Calculated properties

crystal	symmetry	theory	result
As1 C1 Sc4	C2/c	DFT-r2SCAN	distance between the nearest scandium and carbon atoms 2.23 angstrom; distance between the nearest scandium and arsenic atoms 2.69 angstrom
Ag8 Sc1 Zn2	C2/m	DFT-r2SCAN	C_abs/V of a small sphere in water (400–700 nm) 15 μm²/μm³; C_abs/V of a small sphere in water (700–1350 nm) 3.1 μm²/μm³
La2Pt8Ge	Amm2	DFT-r2SCAN	ħω_p 3.83 eV; root-mean-square Fermi velocity 5.06 ×10⁵ m/s; λ × ρ0 17.8 ×10⁻¹⁶ Ω m²; minimum plasma frequency 3.09 eV; maximum Drude plasma frequency 4.57 eV; resistivity scaling figure of merit ρλ for the best axis 12.6 ×10⁻¹⁶ Ω m²
Cd1 Dy4 Rh1	F4̄3m	DFT-r2SCAN	interband part of Im ε(ω) at a photon energy of 3 eV 13; interband part of Im ε(ω) at a photon energy of 5 eV 5.7
C26H38Cl2N2O4Ru2	P-1	r²SCAN+rVV10	energy above the convex hull 161 meV/atom; cohesive energy 4.63 eV per atom; mass density 1.77 g cm⁻³
W2Co3Rh3	Pm	DFT-r2SCAN	mean Bader charge on tungsten atoms 0.93 e; mean Bader charge on cobalt atoms -0.01 e; mean Bader charge on rhodium atoms -0.61 e
Al1 Ca2 Cl1 O3	P4/nmm	r²SCAN+rVV10	mean Bader charge on calcium atoms 1.57 e; mean Bader charge on aluminum atoms 2.57 e; mean Bader charge on oxygen atoms -1.63 e; mean Bader charge on chlorine atoms -0.82 e
Hf3 Mn4 Nb1	Pmmm	DFT-r2SCAN	ħω_p 4.13 eV; root-mean-square Fermi velocity 3.61 ×10⁵ m/s; λ × ρ0 11.5 ×10⁻¹⁶ Ω m²; minimum plasma frequency 3.70 eV; maximum Drude plasma frequency 4.44 eV; resistivity scaling figure of merit ρλ for the best axis 9.35 ×10⁻¹⁶ Ω m²
Cu2ZnF6	Pnnm	r²SCAN+U	atomic volume 11.9 Å³/atom
Au3 Ca2 Ga4 Pt1	P4̄m2	DFT-r2SCAN	ħω_p 5.24 eV; root-mean-square Fermi velocity 7.43 ×10⁵ m/s; λ × ρ0 14.0 ×10⁻¹⁶ Ω m²; minimum plasma frequency 2.30 eV; maximum Drude plasma frequency 6.20 eV; resistivity scaling figure of merit ρλ for the best axis 10.1 ×10⁻¹⁶ Ω m²
MgIrPdGa	Pmmm	DFT-r2SCAN	bare Drude plasma energy 5.71 eV; lowest principal unscreened plasma frequency 4.73 eV; ħω of the lowest plasmon 19.10 eV; plasmonic figure of merit −ε′/ε″ at 633 nm 0.24; absorptance averaged over the solar spectrum in the opaque limit 40 %; visible light transmittance of a 10 nm film 32 %
Sc5 Si2 Sn2	Cmce	DFT-r2SCAN	mean Bader charge on scandium atoms 1.47 e; mean Bader charge on tin atoms -1.71 e; mean Bader charge on silicon atoms -1.97 e